DFT results

We ran HSEsol on Y2Sc2InGa2N7 in Imm2 (+2% biaxial strain in the (010) plane) and found that its computed VBM–CBM gap is 2.0 eV.

We ran rSCAN on Ni3Zn3Sn2 in Pmm2 and found that its DOS within ~0.2 eV of EF is 0.424 states/eV per atom.

We ran LDA on an ultrathin sheet of Bi2SnTe4 and found that its minimum optical phonon frequency ω_min at the Γ point (imaginary modes negative) is 28.56 1/cm.

We ran LDA on SnGe in R-3m, No. 166 and found that its DOS within ~0.2 eV of EF is 0.140 states/eV per atom.

We ran PBE on WMoS4 in P-6m2, No. 187 (remark: doubtful: it includes the strain energy of another functional's geometry) and found that its E_f is -0.8 eV/atom.

When VFeCa2O6 in P4/mmm, No. 123 is calculated with PET-OMat-S (machine-learned potential), the C44 is 60.81 GPa.

When AgLiCSe3 in Cc, No. 9 (P = 6 GPa) is calculated with HSE06, the computed smallest valence-to-conduction band gap at the same k-point is 1.990 eV.

When ReTiS2Se2 in Pm, No. 6 (-2% isotropic strain within the (001) plane) is calculated with PBE+D3(BJ), the V/N is 18 A^3/atom.